[DFT (PBEsol)] tetragonal Ti4CoCu [P4/mmm], at the lattice parameters of Ti4CoAg: net magnetization = 0.05 μB per atom
[DFT (LDA)] tetragonal MnIr4Al5 [P4/mmm], at the lattice parameters of MnCo4Al5: net magnetization = 0.11 μB per atom